| compound | symmetry | theory | static dielectric constant |
|---|---|---|---|
| CrVO4-type InPO₄ | Cmcm | GGA-PBEsol | 7.8 |
| Al₆PAs₅ | P4̄m2 | GGA-PBEsol | 11.4 |